Relaxed structures from a DFT study of these cases:
- a 2-atom Mg cluster on bare rutile TiO2(110)
- a single Mg adatom on bare rutile TiO2(110)
- a 3-atom Mg cluster on bare rutile TiO2(110)
- a 4-atom Mg cluster on bare rutile TiO2(110)
- a 5-atom Mg cluster on bare rutile TiO2(110)
- a 6-atom Mg cluster on bare rutile TiO2(110)

They can include metastable forms and reference structures, such as a clean host or a free molecule. Learned potentials proposed many of the starting structures, and made any amorphous part.

A slab (H12Mg4O78Ti36, net moment 2.4 μB), relaxed in rev-vdW-DF2 with the first 54 atoms held:
130
Lattice="10.9719 0 0 3.3121 10.4601 0 0 0 28.6" pbc="T T F"
H 0.693 0.504 2
H 3.074 2.247 2
H 5.455 3.991 2
H 7.836 5.734 2
H 10.216 7.477 2
H 12.597 9.221 2
H 6.2 1.511 2.433
O 2.484 1.582 2.391
O 4.865 3.325 2.391
H 8.581 3.255 2.433
H 10.962 4.998 2.433
O 7.245 5.068 2.391
H 2.371 6.741 2.433
O 9.626 6.812 2.391
H 4.751 8.485 2.433
O 12.007 8.555 2.391
H 7.132 10.228 2.433
O 3.415 10.298 2.391
O 6.676 0.872 3.001
O 9.057 2.615 3.001
O 11.438 4.358 3.001
O 2.846 6.102 3.001
O 5.227 7.845 3.001
O 7.608 9.588 3.001
Ti 0 0 4.27
Ti 5.486 0 4.27
O 9.032 0.152 4.27
O 4.321 1.591 4.27
Ti 2.381 1.743 4.27
Ti 7.867 1.743 4.27
O 11.413 1.895 4.27
O 6.701 3.335 4.27
Ti 4.761 3.487 4.27
Ti 10.247 3.487 4.27
O 2.821 3.639 4.27
O 9.082 5.078 4.27
Ti 1.656 5.23 4.27
Ti 7.142 5.23 4.27
O 5.202 5.382 4.27
O 11.463 6.822 4.27
Ti 4.037 6.973 4.27
Ti 9.523 6.973 4.27
O 7.583 7.125 4.27
O 2.871 8.565 4.27
Ti 6.417 8.717 4.27
Ti 11.903 8.717 4.27
O 9.964 8.869 4.27
O 5.252 10.308 4.27
O 6.676 0.872 5.538
O 9.057 2.615 5.538
O 11.438 4.358 5.538
O 2.846 6.102 5.538
O 5.227 7.845 5.538
O 7.608 9.588 5.538
O 2.396 1.73 6.341
O 4.764 3.464 6.333
O 7.149 5.21 6.314
O 9.543 6.962 6.314
O 11.936 8.716 6.321
O 3.339 10.455 6.339
Ti 1.206 0.864 7.513
Ti 6.702 0.877 7.518
Ti 3.584 2.605 7.517
Ti 5.962 4.346 7.497
Ti 11.441 4.346 7.523
Ti 2.875 6.102 7.518
Ti 8.337 6.085 7.464
Ti 10.742 7.847 7.482
Ti 7.612 9.573 7.523
Ti 13.118 9.586 7.511
O 8.639 0.706 7.598
O 4.74 1.02 7.607
O 11.016 2.45 7.614
O 7.129 2.77 7.597
O 2.42 4.188 7.594
O 9.504 4.51 7.618
O 4.809 5.936 7.585
O 11.887 6.254 7.604
O 7.186 7.676 7.606
O 3.299 7.999 7.61
O 9.567 9.421 7.591
O 5.677 9.739 7.625
Ti 9.068 2.604 7.782
Ti 5.238 7.834 7.782
O 2.387 1.733 8.922
O 4.77 3.478 8.906
O 7.138 5.213 8.868
O 9.526 6.961 8.852
O 11.922 8.716 8.886
O 3.33 10.459 8.924
O 6.722 0.924 9.595
O 2.933 6.097 9.595
O 9.079 2.588 9.713
O 11.455 4.326 9.658
O 5.231 7.842 9.713
O 7.606 9.582 9.657
Ti 9.519 6.95 10.619
Ti 0.028 0 10.729
Ti 5.582 0.144 10.718
Ti 2.396 1.735 10.725
Ti 4.763 3.467 10.71
Ti 7.076 5.161 10.674
Ti 1.843 5.25 10.718
Ti 11.979 8.751 10.69
Ti 10.415 3.487 11.004
O 9.035 5.087 11.026
O 11.456 6.828 10.989
O 7.598 7.05 11.029
Ti 6.49 8.848 11.003
O 9.988 8.832 10.992
O 9.079 0.142 11.112
O 4.31 1.567 11.082
O 6.671 3.308 11.108
O 2.816 3.608 11.087
O 5.189 5.333 11.113
O 2.898 8.585 11.106
Ti 7.957 1.785 11.214
O 11.451 1.882 11.175
Ti 4.125 7.018 11.214
O 5.271 10.321 11.169
O 6.684 0.683 12.201
O 2.688 6.14 12.2
O 9.014 2.767 12.333
O 5.38 7.731 12.334
O 11.146 4.556 12.391
O 7.727 9.225 12.39
Mg 11.79 6.465 13
Mg 9.742 9.262 13.001
Mg 9.092 4.667 13.09
Mg 7.215 7.232 13.091

A slab (H12Mg4O78Ti36, net moment 2.3 μB), relaxed in PBEsol with the first 54 atoms held:
130
Lattice="10.9719 0 0 3.3121 10.4601 0 0 0 28.6" pbc="T T F"
H 0.693 0.504 2
H 3.074 2.247 2
H 5.455 3.991 2
H 7.836 5.734 2
H 10.216 7.477 2
H 12.597 9.221 2
H 6.2 1.511 2.433
O 2.484 1.582 2.391
O 4.865 3.325 2.391
H 8.581 3.255 2.433
H 10.962 4.998 2.433
O 7.245 5.068 2.391
H 2.371 6.741 2.433
O 9.626 6.812 2.391
H 4.751 8.485 2.433
O 12.007 8.555 2.391
H 7.132 10.228 2.433
O 3.415 10.298 2.391
O 6.676 0.872 3.001
O 9.057 2.615 3.001
O 11.438 4.358 3.001
O 2.846 6.102 3.001
O 5.227 7.845 3.001
O 7.608 9.588 3.001
Ti 0 0 4.27
Ti 5.486 0 4.27
O 9.032 0.152 4.27
O 4.321 1.591 4.27
Ti 2.381 1.743 4.27
Ti 7.867 1.743 4.27
O 11.413 1.895 4.27
O 6.701 3.335 4.27
Ti 4.761 3.487 4.27
Ti 10.247 3.487 4.27
O 2.821 3.639 4.27
O 9.082 5.078 4.27
Ti 1.656 5.23 4.27
Ti 7.142 5.23 4.27
O 5.202 5.382 4.27
O 11.463 6.822 4.27
Ti 4.037 6.973 4.27
Ti 9.523 6.973 4.27
O 7.583 7.125 4.27
O 2.871 8.565 4.27
Ti 6.417 8.717 4.27
Ti 11.903 8.717 4.27
O 9.964 8.869 4.27
O 5.252 10.308 4.27
O 6.676 0.872 5.538
O 9.057 2.615 5.538
O 11.438 4.358 5.538
O 2.846 6.102 5.538
O 5.227 7.845 5.538
O 7.608 9.588 5.538
O 2.398 1.73 6.314
O 4.785 3.468 6.314
O 7.172 5.221 6.317
O 9.547 6.97 6.324
O 11.915 8.717 6.331
O 3.313 10.445 6.322
Ti 1.196 0.867 7.468
Ti 6.704 0.88 7.511
Ti 3.585 2.603 7.471
Ti 11.437 4.342 7.539
Ti 5.972 4.36 7.462
Ti 2.85 6.098 7.493
Ti 8.358 6.096 7.478
Ti 10.729 7.845 7.49
Ti 13.112 9.579 7.492
O 8.632 0.703 7.594
O 4.736 1.019 7.583
O 11.017 2.446 7.57
O 7.129 2.77 7.577
O 2.439 4.19 7.558
O 9.515 4.519 7.589
O 4.806 5.924 7.557
O 11.885 6.255 7.558
O 7.186 7.672 7.558
Ti 5.245 7.843 7.593
O 3.291 8 7.561
O 9.566 9.422 7.58
Ti 7.61 9.574 7.551
O 5.667 9.738 7.561
Ti 9.07 2.611 7.747
O 4.797 3.464 8.849
O 2.375 1.725 8.853
O 7.174 5.223 8.861
O 9.54 6.983 8.885
O 11.922 8.691 8.903
O 3.324 10.45 8.878
O 2.843 6.123 9.532
O 6.7 0.907 9.553
O 9.092 2.641 9.633
O 11.477 4.339 9.561
O 5.229 7.825 9.574
O 7.559 9.544 9.584
Ti 5.451 0.079 10.607
Ti 2.347 1.687 10.641
Ti 4.847 3.412 10.625
Ti 10.976 0.05 10.67
Ti 1.769 5.036 10.701
Ti 7.208 5.227 10.651
Ti 4.163 6.838 10.741
Ti 9.476 6.992 10.674
Ti 11.906 8.75 10.69
O 9.039 0.135 11.039
O 4.301 1.598 10.959
O 6.702 3.364 11.047
O 2.909 3.579 10.977
O 5.236 5.313 10.959
Ti 7.868 1.731 11.107
O 11.444 1.888 11.077
Ti 10.235 3.493 11.091
O 9.099 5.126 11.065
O 7.582 7.091 11.077
Ti 6.431 8.735 11.141
O 9.96 8.89 11.102
O 5.224 10.316 11.068
O 11.401 6.92 11.215
O 2.821 8.638 11.204
O 6.613 0.825 12.104
O 11.53 4.471 12.128
O 2.84 6.143 12.107
O 9.071 2.629 12.179
O 5.121 7.82 12.162
O 7.655 9.585 12.166
Mg 12.03 6.164 12.993
Mg 3.352 7.861 13.074
Mg 9.402 9.642 13.103
Mg 11.634 8.674 14.598

A slab (H12Mg4O78Ti36, net moment 2.4 μB), relaxed in rev-vdW-DF2 with the first 54 atoms held:
130
Lattice="10.9719 0 0 3.3121 10.4601 0 0 0 28.6" pbc="T T F"
H 0.693 0.504 2
H 3.074 2.247 2
H 5.455 3.991 2
H 7.836 5.734 2
H 10.216 7.477 2
H 12.597 9.221 2
H 6.2 1.511 2.433
O 2.484 1.582 2.391
O 4.865 3.325 2.391
H 8.581 3.255 2.433
H 10.962 4.998 2.433
O 7.245 5.068 2.391
H 2.371 6.741 2.433
O 9.626 6.812 2.391
H 4.751 8.485 2.433
O 12.007 8.555 2.391
H 7.132 10.228 2.433
O 3.415 10.298 2.391
O 6.676 0.872 3.001
O 9.057 2.615 3.001
O 11.438 4.358 3.001
O 2.846 6.102 3.001
O 5.227 7.845 3.001
O 7.608 9.588 3.001
Ti 0 0 4.27
Ti 5.486 0 4.27
O 9.032 0.152 4.27
O 4.321 1.591 4.27
Ti 2.381 1.743 4.27
Ti 7.867 1.743 4.27
O 11.413 1.895 4.27
O 6.701 3.335 4.27
Ti 4.761 3.487 4.27
Ti 10.247 3.487 4.27
O 2.821 3.639 4.27
O 9.082 5.078 4.27
Ti 1.656 5.23 4.27
Ti 7.142 5.23 4.27
O 5.202 5.382 4.27
O 11.463 6.822 4.27
Ti 4.037 6.973 4.27
Ti 9.523 6.973 4.27
O 7.583 7.125 4.27
O 2.871 8.565 4.27
Ti 6.417 8.717 4.27
Ti 11.903 8.717 4.27
O 9.964 8.869 4.27
O 5.252 10.308 4.27
O 6.676 0.872 5.538
O 9.057 2.615 5.538
O 11.438 4.358 5.538
O 2.846 6.102 5.538
O 5.227 7.845 5.538
O 7.608 9.588 5.538
O 2.391 1.741 6.326
O 4.78 3.477 6.327
O 7.166 5.228 6.329
O 9.541 6.975 6.336
O 11.91 8.725 6.342
O 14.281 10.455 6.334
Ti 1.196 0.87 7.491
Ti 6.702 0.883 7.528
Ti 3.584 2.608 7.496
Ti 5.971 4.362 7.487
Ti 2.849 6.104 7.504
Ti 8.354 6.1 7.503
Ti 10.727 7.845 7.513
Ti 13.107 9.586 7.513
O 8.63 0.708 7.628
O 4.735 1.026 7.597
O 11.013 2.451 7.609
O 7.126 2.775 7.601
O 2.432 4.196 7.591
Ti 11.433 4.344 7.55
O 9.509 4.521 7.61
O 4.801 5.93 7.589
O 11.88 6.26 7.571
O 7.182 7.676 7.591
Ti 5.239 7.849 7.638
O 3.286 8.005 7.574
O 9.564 9.427 7.606
Ti 7.609 9.577 7.575
O 5.665 9.746 7.579
Ti 9.066 2.617 7.818
O 2.377 1.727 8.889
O 4.794 3.468 8.886
O 7.173 5.223 8.898
O 9.545 6.982 8.923
O 11.921 8.688 8.939
O 3.324 10.446 8.913
O 6.69 0.909 9.601
O 11.452 4.369 9.609
O 2.823 6.156 9.574
O 5.209 7.85 9.619
O 7.562 9.561 9.627
O 9.078 2.65 9.692
Ti 5.448 0.082 10.665
Ti 10.973 0.051 10.713
Ti 2.345 1.709 10.685
Ti 4.827 3.437 10.674
Ti 1.733 5.084 10.735
Ti 7.196 5.237 10.697
Ti 9.481 6.992 10.72
Ti 11.901 8.751 10.735
Ti 4.135 6.867 10.803
O 4.295 1.611 11.024
O 2.887 3.611 11.007
O 5.222 5.336 11.002
O 9.031 0.139 11.085
O 11.432 1.898 11.117
O 6.69 3.371 11.108
O 9.09 5.129 11.133
O 7.578 7.107 11.113
O 5.224 10.33 11.12
Ti 7.854 1.741 11.182
Ti 10.233 3.501 11.183
Ti 6.424 8.745 11.213
O 9.961 8.892 11.169
O 11.415 6.904 11.281
O 2.824 8.637 11.274
O 6.609 0.835 12.188
O 11.524 4.461 12.213
O 2.849 6.154 12.187
O 5.127 7.834 12.245
O 7.646 9.595 12.248
O 9.065 2.627 12.272
Mg 12.053 6.138 13.093
Mg 3.36 7.87 13.171
Mg 9.375 9.678 13.212
Mg 11.565 8.65 14.728

A slab (H12Mg5O78Ti36, net moment 4 μB), relaxed in r2SCAN+rVV10 with the first 54 atoms held:
131
Lattice="10.9719 0 0 3.3121 10.4601 0 0 0 28.6" pbc="T T F"
H 0.693 0.504 2
H 3.074 2.247 2
H 5.455 3.991 2
H 7.836 5.734 2
H 10.216 7.477 2
H 12.597 9.221 2
H 6.2 1.511 2.433
O 2.484 1.582 2.391
O 4.865 3.325 2.391
H 8.581 3.255 2.433
H 10.962 4.998 2.433
O 7.245 5.068 2.391
H 2.371 6.741 2.433
O 9.626 6.812 2.391
H 4.751 8.485 2.433
O 12.007 8.555 2.391
H 7.132 10.228 2.433
O 3.415 10.298 2.391
O 6.676 0.872 3.001
O 9.057 2.615 3.001
O 11.438 4.358 3.001
O 2.846 6.102 3.001
O 5.227 7.845 3.001
O 7.608 9.588 3.001
Ti 0 0 4.27
Ti 5.486 0 4.27
O 9.032 0.152 4.27
O 4.321 1.591 4.27
Ti 2.381 1.743 4.27
Ti 7.867 1.743 4.27
O 11.413 1.895 4.27
O 6.701 3.335 4.27
Ti 4.761 3.487 4.27
Ti 10.247 3.487 4.27
O 2.821 3.639 4.27
O 9.082 5.078 4.27
Ti 1.656 5.23 4.27
Ti 7.142 5.23 4.27
O 5.202 5.382 4.27
O 11.463 6.822 4.27
Ti 4.037 6.973 4.27
Ti 9.523 6.973 4.27
O 7.583 7.125 4.27
O 2.871 8.565 4.27
Ti 6.417 8.717 4.27
Ti 11.903 8.717 4.27
O 9.964 8.869 4.27
O 5.252 10.308 4.27
O 6.676 0.872 5.538
O 9.057 2.615 5.538
O 11.438 4.358 5.538
O 2.846 6.102 5.538
O 5.227 7.845 5.538
O 7.608 9.588 5.538
O 2.405 1.737 6.313
O 4.782 3.478 6.317
O 7.16 5.218 6.321
O 9.538 6.958 6.316
O 11.916 8.701 6.311
O 3.333 10.449 6.311
Ti 1.211 0.873 7.462
Ti 3.588 2.615 7.487
Ti 9.076 2.605 7.497
Ti 5.965 4.347 7.482
Ti 8.36 6.091 7.48
Ti 5.251 7.832 7.498
Ti 10.719 7.844 7.483
Ti 13.103 9.57 7.469
O 8.635 0.703 7.551
Ti 6.68 0.862 7.557
O 4.748 1.022 7.572
O 11.013 2.444 7.562
O 7.125 2.762 7.567
O 2.426 4.195 7.56
Ti 11.458 4.361 7.641
O 9.505 4.506 7.574
O 4.803 5.935 7.556
Ti 2.848 6.093 7.552
O 11.885 6.249 7.571
O 7.184 7.679 7.564
O 3.296 7.997 7.564
O 9.562 9.421 7.56
Ti 7.62 9.588 7.639
O 5.677 9.737 7.574
O 3.324 10.455 8.847
O 2.403 1.747 8.855
O 4.779 3.485 8.874
O 7.155 5.224 8.881
O 9.53 6.963 8.87
O 11.911 8.707 8.852
O 9.067 2.604 9.527
O 5.246 7.822 9.529
O 6.687 0.834 9.572
O 11.467 4.345 9.606
O 2.837 6.089 9.573
O 7.629 9.588 9.607
Ti 3.319 10.445 10.625
Ti 7.897 1.607 10.724
Ti 2.448 1.773 10.66
Ti 4.73 3.443 10.68
Ti 7.158 5.221 10.663
Ti 3.937 7.014 10.719
Ti 9.582 6.995 10.677
Ti 11.866 8.667 10.658
Ti 10.294 3.348 10.794
Ti 6.32 8.775 10.796
O 9.089 0.128 10.982
O 11.431 1.834 10.994
O 2.888 8.597 10.976
O 5.221 10.316 10.987
O 4.325 1.579 11.094
O 6.71 3.362 11.094
O 2.832 3.618 11.1
O 9.067 5.099 11.1
Ti 12.606 5.195 11.141
O 5.25 5.355 11.097
O 11.477 6.816 11.097
O 7.62 7.077 11.104
O 9.984 8.855 11.101
Ti 8.778 10.42 11.138
O 6.73 0.966 12.148
O 9.029 2.704 12.125
O 2.972 6.098 12.149
O 5.325 7.767 12.127
O 11.337 4.351 12.19
O 7.59 9.468 12.19
Mg 7.166 2.694 13.085
Mg 9.55 4.515 13.108
Mg 4.751 5.994 13.086
Mg 7.208 7.715 13.11
Mg 7.116 5.191 14.626

A slab (H12Mg5O78Ti36, net moment 4 μB), relaxed in r2SCAN+rVV10 with the first 54 atoms held:
131
Lattice="10.9719 0 0 3.3121 10.4601 0 0 0 28.6" pbc="T T F"
H 0.693 0.504 2
H 3.074 2.247 2
H 5.455 3.991 2
H 7.836 5.734 2
H 10.216 7.477 2
H 12.597 9.221 2
H 6.2 1.511 2.433
O 2.484 1.582 2.391
O 4.865 3.325 2.391
H 8.581 3.255 2.433
H 10.962 4.998 2.433
O 7.245 5.068 2.391
H 2.371 6.741 2.433
O 9.626 6.812 2.391
H 4.751 8.485 2.433
O 12.007 8.555 2.391
H 7.132 10.228 2.433
O 3.415 10.298 2.391
O 6.676 0.872 3.001
O 9.057 2.615 3.001
O 11.438 4.358 3.001
O 2.846 6.102 3.001
O 5.227 7.845 3.001
O 7.608 9.588 3.001
Ti 0 0 4.27
Ti 5.486 0 4.27
O 9.032 0.152 4.27
O 4.321 1.591 4.27
Ti 2.381 1.743 4.27
Ti 7.867 1.743 4.27
O 11.413 1.895 4.27
O 6.701 3.335 4.27
Ti 4.761 3.487 4.27
Ti 10.247 3.487 4.27
O 2.821 3.639 4.27
O 9.082 5.078 4.27
Ti 1.656 5.23 4.27
Ti 7.142 5.23 4.27
O 5.202 5.382 4.27
O 11.463 6.822 4.27
Ti 4.037 6.973 4.27
Ti 9.523 6.973 4.27
O 7.583 7.125 4.27
O 2.871 8.565 4.27
Ti 6.417 8.717 4.27
Ti 11.903 8.717 4.27
O 9.964 8.869 4.27
O 5.252 10.308 4.27
O 6.676 0.872 5.538
O 9.057 2.615 5.538
O 11.438 4.358 5.538
O 2.846 6.102 5.538
O 5.227 7.845 5.538
O 7.608 9.588 5.538
O 2.404 1.736 6.319
O 4.782 3.478 6.324
O 7.16 5.218 6.327
O 9.536 6.959 6.32
O 11.916 8.702 6.316
O 3.334 10.45 6.315
Ti 1.22 0.865 7.464
Ti 6.677 0.855 7.533
Ti 3.588 2.614 7.5
Ti 9.075 2.607 7.5
Ti 5.962 4.341 7.488
Ti 2.842 6.092 7.533
Ti 8.356 6.093 7.476
Ti 5.252 7.827 7.5
Ti 10.722 7.837 7.494
Ti 13.101 9.57 7.469
O 8.635 0.706 7.554
O 4.749 1.022 7.575
O 11.013 2.448 7.571
O 7.125 2.763 7.572
O 2.425 4.196 7.564
O 9.506 4.506 7.583
O 4.803 5.936 7.56
O 11.886 6.248 7.571
O 7.183 7.679 7.572
O 3.296 7.996 7.567
O 9.562 9.423 7.56
O 5.676 9.738 7.582
Ti 11.456 4.351 7.681
Ti 7.623 9.587 7.68
O 2.408 1.749 8.864
O 4.775 3.483 8.882
O 7.156 5.225 8.887
O 9.537 6.97 8.874
O 11.904 8.704 8.856
O 3.324 10.455 8.851
O 9.066 2.605 9.538
O 5.246 7.822 9.538
O 6.676 0.828 9.568
O 11.474 4.349 9.616
O 2.828 6.082 9.568
O 7.634 9.593 9.616
Ti 3.316 10.444 10.626
Ti 7.872 1.596 10.702
Ti 2.451 1.775 10.67
Ti 4.727 3.441 10.695
Ti 7.16 5.223 10.666
Ti 3.918 6.995 10.701
Ti 9.585 6.998 10.682
Ti 11.863 8.667 10.665
Ti 10.27 3.325 10.837
Ti 6.291 8.76 10.836
O 9.086 0.131 10.979
O 11.435 1.833 11.005
O 2.888 8.595 10.973
O 5.22 10.32 10.998
O 4.325 1.578 11.112
O 6.715 3.359 11.1
O 2.831 3.618 11.118
O 9.066 5.098 11.109
Ti 12.591 5.185 11.146
O 5.25 5.359 11.104
O 11.48 6.82 11.106
O 7.617 7.075 11.113
O 9.988 8.857 11.112
Ti 8.765 10.41 11.146
O 6.735 0.965 12.144
O 9.042 2.708 12.144
O 2.973 6.104 12.144
O 5.331 7.777 12.143
O 11.331 4.357 12.207
O 7.593 9.461 12.207
Mg 7.184 2.686 13.087
Mg 9.546 4.578 13.117
Mg 4.748 6.012 13.088
Mg 7.264 7.693 13.118
Mg 7.087 5.17 14.633

A slab (H12Mg5O78Ti36, net moment 3.7 μB), relaxed in r2SCAN+rVV10 with the first 54 atoms held:
131
Lattice="10.9719 0 0 3.3121 10.4601 0 0 0 28.6" pbc="T T F"
H 0.693 0.504 2
H 3.074 2.247 2
H 5.455 3.991 2
H 7.836 5.734 2
H 10.216 7.477 2
H 12.597 9.221 2
H 6.2 1.511 2.433
O 2.484 1.582 2.391
O 4.865 3.325 2.391
H 8.581 3.255 2.433
H 10.962 4.998 2.433
O 7.245 5.068 2.391
H 2.371 6.741 2.433
O 9.626 6.812 2.391
H 4.751 8.485 2.433
O 12.007 8.555 2.391
H 7.132 10.228 2.433
O 3.415 10.298 2.391
O 6.676 0.872 3.001
O 9.057 2.615 3.001
O 11.438 4.358 3.001
O 2.846 6.102 3.001
O 5.227 7.845 3.001
O 7.608 9.588 3.001
Ti 0 0 4.27
Ti 5.486 0 4.27
O 9.032 0.152 4.27
O 4.321 1.591 4.27
Ti 2.381 1.743 4.27
Ti 7.867 1.743 4.27
O 11.413 1.895 4.27
O 6.701 3.335 4.27
Ti 4.761 3.487 4.27
Ti 10.247 3.487 4.27
O 2.821 3.639 4.27
O 9.082 5.078 4.27
Ti 1.656 5.23 4.27
Ti 7.142 5.23 4.27
O 5.202 5.382 4.27
O 11.463 6.822 4.27
Ti 4.037 6.973 4.27
Ti 9.523 6.973 4.27
O 7.583 7.125 4.27
O 2.871 8.565 4.27
Ti 6.417 8.717 4.27
Ti 11.903 8.717 4.27
O 9.964 8.869 4.27
O 5.252 10.308 4.27
O 6.676 0.872 5.538
O 9.057 2.615 5.538
O 11.438 4.358 5.538
O 2.846 6.102 5.538
O 5.227 7.845 5.538
O 7.608 9.588 5.538
O 0.023 0.019 6.309
O 2.385 1.747 6.32
O 4.77 3.495 6.32
O 7.13 5.223 6.309
O 9.524 6.975 6.288
O 11.916 8.726 6.289
Ti 8.329 6.1 7.443
Ti 10.729 7.838 7.436
Ti 13.111 9.602 7.444
Ti 1.212 0.878 7.5
Ti 6.678 0.867 7.534
Ti 3.578 2.621 7.481
Ti 9.071 2.633 7.511
Ti 5.954 4.351 7.5
O 9.507 4.519 7.539
Ti 5.215 7.844 7.519
O 3.286 7.998 7.544
Ti 7.62 9.591 7.532
O 8.632 0.719 7.594
O 4.74 1.029 7.555
O 11.005 2.458 7.609
O 7.116 2.769 7.579
O 2.413 4.204 7.602
Ti 11.442 4.361 7.6
O 4.797 5.948 7.61
Ti 2.851 6.105 7.595
O 11.883 6.256 7.565
O 7.173 7.685 7.592
O 9.563 9.426 7.564
O 5.674 9.748 7.578
O 9.564 6.939 8.808
O 11.934 8.675 8.81
O 2.398 1.755 8.877
O 4.757 3.482 8.876
O 7.193 5.208 8.852
O 3.329 10.414 8.854
O 6.632 0.888 9.612
O 9.05 2.741 9.603
O 5.131 7.898 9.615
O 7.615 9.646 9.605
O 11.427 4.41 9.702
O 2.807 6.133 9.694
Ti 7.833 1.91 10.648
Ti 7.218 5.21 10.641
Ti 9.45 6.994 10.58
Ti 11.912 8.794 10.582
Ti 3.316 10.392 10.642
Ti 2.408 1.812 10.677
Ti 4.7 3.488 10.677
Ti 6.3 8.824 10.659
Ti 1.673 5.238 10.891
Ti 5.432 0.098 10.977
O 9.038 0.203 10.978
O 11.419 1.84 11.038
O 6.663 3.342 11.03
O 5.264 5.365 11.037
O 7.538 7.135 10.982
O 9.978 8.854 10.955
O 5.263 10.356 11.034
O 4.303 1.626 11.141
Ti 10.319 3.377 11.139
O 2.802 3.679 11.121
Ti 4.15 6.891 11.139
O 9.077 5.14 11.289
O 2.826 8.598 11.284
O 11.423 6.88 11.373
O 9.017 2.458 12.181
O 5.393 7.837 12.195
O 6.735 0.629 12.284
O 11.361 4.349 12.312
O 2.886 6.183 12.301
O 7.805 9.455 12.259
Mg 8.615 0.647 12.914
Mg 10.18 5.768 12.913
Mg 7.24 7.67 12.918
Mg 12.887 7.748 12.921
Mg 9.771 9.122 12.978

A slab (H12Mg5O78Ti36, net moment 5.6 μB), relaxed in r2SCAN+rVV10 with the first 54 atoms held:
131
Lattice="10.9719 0 0 3.3121 10.4601 0 0 0 28.6" pbc="T T F"
H 0.693 0.504 2
H 3.074 2.247 2
H 5.455 3.991 2
H 7.836 5.734 2
H 10.216 7.477 2
H 12.597 9.221 2
H 6.2 1.511 2.433
O 2.484 1.582 2.391
O 4.865 3.325 2.391
H 8.581 3.255 2.433
H 10.962 4.998 2.433
O 7.245 5.068 2.391
H 2.371 6.741 2.433
O 9.626 6.812 2.391
H 4.751 8.485 2.433
O 12.007 8.555 2.391
H 7.132 10.228 2.433
O 3.415 10.298 2.391
O 6.676 0.872 3.001
O 9.057 2.615 3.001
O 11.438 4.358 3.001
O 2.846 6.102 3.001
O 5.227 7.845 3.001
O 7.608 9.588 3.001
Ti 0 0 4.27
Ti 5.486 0 4.27
O 9.032 0.152 4.27
O 4.321 1.591 4.27
Ti 2.381 1.743 4.27
Ti 7.867 1.743 4.27
O 11.413 1.895 4.27
O 6.701 3.335 4.27
Ti 4.761 3.487 4.27
Ti 10.247 3.487 4.27
O 2.821 3.639 4.27
O 9.082 5.078 4.27
Ti 1.656 5.23 4.27
Ti 7.142 5.23 4.27
O 5.202 5.382 4.27
O 11.463 6.822 4.27
Ti 4.037 6.973 4.27
Ti 9.523 6.973 4.27
O 7.583 7.125 4.27
O 2.871 8.565 4.27
Ti 6.417 8.717 4.27
Ti 11.903 8.717 4.27
O 9.964 8.869 4.27
O 5.252 10.308 4.27
O 6.676 0.872 5.538
O 9.057 2.615 5.538
O 11.438 4.358 5.538
O 2.846 6.102 5.538
O 5.227 7.845 5.538
O 7.608 9.588 5.538
O 2.396 1.731 6.325
O 4.773 3.471 6.321
O 7.146 5.212 6.305
O 9.541 6.967 6.302
O 11.927 8.717 6.303
O 3.338 10.452 6.32
Ti 8.333 6.091 7.446
Ti 1.197 0.856 7.481
Ti 6.701 0.88 7.509
Ti 3.591 2.611 7.484
Ti 5.966 4.348 7.498
Ti 11.445 4.35 7.507
Ti 2.866 6.095 7.542
Ti 5.224 7.831 7.523
Ti 10.748 7.853 7.465
Ti 7.618 9.582 7.51
Ti 13.104 9.582 7.505
O 8.637 0.712 7.561
O 4.75 1.02 7.582
O 11.015 2.448 7.584
Ti 9.071 2.607 7.638
O 7.133 2.771 7.571
O 2.422 4.19 7.58
O 9.504 4.507 7.59
O 4.8 5.935 7.554
O 11.888 6.248 7.587
O 7.177 7.681 7.573
O 3.293 7.992 7.562
O 9.565 9.43 7.585
O 5.675 9.735 7.59
O 9.524 6.969 8.816
O 11.929 8.718 8.845
O 0.01 -0.001 8.886
O 2.408 1.724 8.888
O 4.775 3.461 8.887
O 7.133 5.232 8.856
O 6.742 0.937 9.583
O 11.463 4.313 9.591
O 2.919 6.093 9.628
O 5.172 7.821 9.618
O 7.598 9.602 9.623
O 9.077 2.588 9.68
Ti 5.631 0.021 10.622
Ti 9.538 6.937 10.571
Ti 2.392 1.721 10.665
Ti 4.809 3.509 10.691
Ti 1.785 5.186 10.714
Ti 7.061 5.191 10.662
Ti 6.285 8.711 10.696
Ti 12.036 8.765 10.676
Ti 14.261 10.441 10.691
Ti 10.386 3.448 10.892
O 11.451 6.816 10.918
O 9.993 8.844 10.914
O 2.823 3.576 11.026
O 9.043 5.113 10.97
O 7.621 7.157 10.988
O 9.05 0.166 11.138
Ti 7.975 1.83 11.136
O 11.486 1.887 11.084
O 6.682 3.316 11.121
O 5.165 5.347 11.125
O 2.935 8.581 11.124
O 5.287 10.328 11.05
O 4.295 1.526 11.188
Ti 4.039 6.957 11.2
O 6.613 0.718 12.215
O 11.22 4.566 12.248
O 2.676 6.128 12.195
O 5.412 7.794 12.192
O 9.056 2.804 12.256
O 7.93 9.413 12.597
Mg 11.786 6.499 12.916
Mg 9.968 9.213 12.927
Mg 9.218 4.708 12.992
Mg 7.295 7.545 12.982
Mg 4.724 0.883 13.077
